First-principles data

[DFT-r2SCAN] Ta3Zn3N(1 1 0) surface (No. 227): surface energy per unit area = 2.41 J m-2
[DFT-r2SCAN] NiPd3S4(1 1 0) surface (No. 84), no spin (remark: may be polar): surface energy per unit area = 1.02 J m-2
[DFT-r2SCAN] Ag24S8ClF7 (R3), (01-12) surface: surface energy per unit area = 0.26 J m-2
[DFT-PBEsol] Zr3Ti2Si3(10-12) surface (No. 193): surface energy per unit area = 2.30 J m-2
[r2SCAN+rVV10] Ti5CuSb3(0001) surface (No. 193): surface energy per unit area = 1.68 J m-2
[DFT-r2SCAN] Hf5ZnSb3(11-20) surface (No. 193): surface energy per unit area = 1.51 J m-2
[r2SCAN+U+rVV10] Hf2WO6 (C2/m), (111) surface: surface energy per unit area = 1.39 J m-2
[r2SCAN+rVV10] BaBr4(1 1 -1) surface (No. 2): surface energy per unit area = 0.23 J m-2
[DFT-r2SCAN] Ti6Ga2N(2 0 1) surface (No. 123): surface energy per unit area = 2.00 J m-2
[DFT-r2SCAN] Sr2PdIn6(10-10) surface (No. 164): surface energy per unit area = 0.57 J m-2
[r2SCAN+rVV10] Ba3Au4Sb4(6 0 1) surface (No. 12): surface energy per unit area = 0.61 J m-2
[r2SCAN+rVV10] Pb8Sn7IrTe16 (Cm), (20-1) surface: surface energy per unit area = 0.34 J m-2
[DFT-r2SCAN] PtCuSn2(02-21) surface (No. 164): surface energy per unit area = 1.04 J m-2
[r2SCAN+U+rVV10] Rb2NaMoCl6(1 1 1) surface (No. 225) (remark: may be polar): surface energy per unit area = 0.51 J m-2
[DFT-r2SCAN] ZrCd7Sb16(1 1 -1) surface (No. 5): surface energy per unit area = 0.33 J m-2
[DFT-r2SCAN] Gd3Pt4Zn4(1 2 1) surface (No. 71): surface energy per unit area = 1.16 J m-2